{"formula": "amorphous InGaZnO4", "case": "Zn atom (neighbours O at 1.87, 1.99, 1.99 and 2.07 Å; nearest metal Ga at 2.93 Å; 2.57 Å from the defect) at interstitial H (charge 0; as H on metal; nearest metals Zn at 2.0 Å, Ga at 2.5 Å, Zn at 2.6 Å, Ga at 2.8 Å and Ga at 3.2 Å)", "xc": "r2SCAN meta-GGA", "remark": "a learned potential made the glass; the structure isn't a minimum in HSE06; this form is never the stable one in HSE06", "s contribution to the local spin moment in the PAW sphere [electrons]": -0.003, "on-site p spin magnetisation within the PAW radius [electrons]": -0.002, "on-site d spin population (PAW sphere) [electrons]": 0.002}